Computed values

## Ca2PdIn (P4/mmm, No. 123), Cd-on-In substitution, 1 out of 8
SevenNet-0 (machine-learned potential) results
substitution energy E_sub: 0.20 eV

## purple plague (AuAl2), Sn-on-Au substitution, 1 out of 16
PBEsol results
remark: doubtful
substitution energy E_sub: 1.60 eV

## ordered Mg0.5Cd0.5S0.25Te0.75 (P1, No. 1), Bi-on-Te substitution (next to 3 Cd and 1 Mg), 1 out of 12
r²SCAN results
substitution energy E_sub: 2.28 eV

## ZrNi2Si2 (I4/mmm, No. 139), As-on-Ni substitution, 1 out of 10
PBEsol results
substitution energy E_sub: 2.68 eV

## Fe4AlSi3 (P4/mmm), In substituting for Al, 1 in 4
r²SCAN results
substitution energy E_sub: 3.21 eV

## ordered ZnS0.25Se0.25Te0.5 (R3m, No. 160), Br-on-Se substitution (site 2 of 2), 1 out of 6
r²SCAN+D3(BJ)+SOC results
remark: doubtful: it includes the strain energy of another functional's geometry
substitution energy E_sub: 1.57 eV

## Hg2Zn5Se7 (Imm2, No. 44), Al-on-Hg substitution, 1 out of 4
PBEsol results
substitution energy E_sub: -0.33 eV

## ScZrSi (P31m), Al substituting for Si (next to 6 Sc and 3 Zr), 1 in 18
PBEsol results
substitution energy E_sub: 1.78 eV

## Ga3AlNP3 (Pmm2, No. 25), Ge-on-Al substitution, 1 out of 4
r²SCAN results
substitution energy E_sub: 2.05 eV

## Ca2NiZn7 (C222), Ag substituting for Zn (site 2 of 5), 1 in 21
PET-OMat-S (machine-learned potential) results
substitution energy E_sub: 0.04 eV

## Sc2SbO2 (I4/mmm, No. 139), Bi-on-Sb substitution, 1 out of 5
rev-vdW-DF2 results
remark: doubtful: it includes the strain energy of another functional's geometry
substitution energy E_sub: 0.15 eV

## InAl3PAs3 (Pmm2), Ga substituting for Al (site 3 of 3), 1 in 12
PET-OMAD-S (machine-learned potential) results
substitution energy E_sub: 0.32 eV